DFT results

C on O's site with added H near the interface of amorphous Al2O3 on β-Ga2O3(-201), 0.8 Å deep, β-Ga2O3 side of interface 1 by HSE06 (remark: one site in one model; the passivant doesn't stay bonded at the defect; includes a wider rearrangement of the stack; an unsure charge correction; this method missed its lab check) -> ε(+5/+1) − E_VBM(β-Ga2O3) 2.80 eV